Simulation summary

With r²SCAN, we obtain for the (110) face of Cs2NaTiCl6 [Fm-3m] (7.3 Å thick film) a mean nearest-neighbor separation of 2.673 Å, a vertical distance between the film's topmost and bottommost nuclei of 6.921 Å and a smallest interatomic separation of 2.331 Å.

Calculations on a thin (110)-oriented layer of NbMnCoGa (around 10 angstroms thick, outermost cobalt swapped out for rhodium) with PBEsol yield a mean nearest-neighbor separation of 2.522 Å, a thickness d from the bottommost to the topmost atom of 8.772 Å and a first-neighbor distance from a substitutional site to the film's host atoms of 2.545 Å.

Calculations on the (001) face of Y5AuTe4 [I4/m] (12.1 Å thick film) with r²SCAN yield a mean nearest-neighbor separation of 2.927 Å, a vertical distance between the film's topmost and bottommost nuclei of 9.672 Å and a smallest interatomic separation of 2.761 Å.

Calculations on the (11-20) surface of IrCo4Ag3 [P3m1] (5.3 Å film) with r²SCAN yield a mean nearest-neighbor separation of 2.491 Å, a vertical distance between the film's topmost and bottommost nuclei of 4.570 Å and a smallest interatomic separation of 2.301 Å.